Calculations on triclinic In3Ga3N2P2As2 (P1) with r2SCAN+SOC (remark: doubtful: it includes the strain energy of another functional's geometry) yield an energy of mixing from Ga3NPAs and In3NPAs in the Cm structure of 63.21 meV/atom.